Simulation summary

transition-state theory on r²SCAN+rVV10 predicts that the reaction O-H* + HfCp(NMe2)3 → O-Hf(C5H5)(NMe2)2* + HNMe2 (HfCp(NMe2)3 = (cyclopentadienyl)tris(dimethylamido)hafnium) at a full inhibitor layer of 2,2,6,6-tetramethyl-3,5-heptanedione (enol) (bound by Hthd + OH* → C11H19O2* + H2O; 1.4 per nm²) on amorphous SiO2 with 4.1 OH per nm² (1.45 nm² cell, gas at 10 Pa) (remark: not checked against measurements; one patch of a glass that a learned potential made; the reference layer relaxed to a lower form; the slab has a lower form; with estimated vibrations) has an activation energy of the reaction from the adsorbed state, from the local Arrhenius slope at 250 °C of 1.37 eV, a log10(A / s⁻¹) for the reaction from the adsorbed state at 250 °C of 9.6, a log10(k/s⁻¹) from the adsorbed state at 250 °C of -3.7, a log10 of the reverse rate constant in s⁻¹ at 250 °C of 9.1 and a log10 of the reactive uptake coefficient at 250 °C of -15.4.